r2SCAN predicts that an O atom (bonded to 2 In and 1 Zn; 1.80 Å from the defect) at interstitial H (charge -1; as a hydroxyl; nearest metals Ga at 2.5 Å, Zn at 2.7 Å, In at 2.8 Å, In at 3.1 Å and In at 3.1 Å) in reduced-density amorphous InGaZnO4 (ρ = 4.75 g cm⁻³) (remark: such values missed their lab check; a learned potential made the glass; metals trap two of the electrons, and in HSE06 such forms are almost never as stable as charge +1; includes a lasting rearrangement of the glass) has a NQCC C_Q for ¹⁷O of 3.88 MHz and an electric field gradient asymmetry parameter of 0.41.